formula & symmetry & case & functional & average nearest-neighbour interatomic distance [Å] \\
\hline
Ag$_{2}$MnSeO$_{6}$ & R3 & 120° spin spiral & PBEsol & 1.940 \\
Ir$_{3}$Co intermetallic & Imm2 & 120° spin spiral & PBEsol & 2.634 \\